We ran r2SCAN on HfZr4MoN6 [P3m1] and found that its density of states within about 0.4 eV of the Fermi level is 0.395 states/eV per atom.
We ran rVV10 on BiAsSe3 [R3m] (at 1 GPa) and found that its volume is 26.3 Å³ per atom.
When MgCdSn2P4 [I-4] is calculated with PBEsol, the mean electron effective mass is 0.09 electron masses.
We ran LDA on Cs2Mg2PAs [P4mm] and found that its theoretical smallest direct gap is 1.208 eV.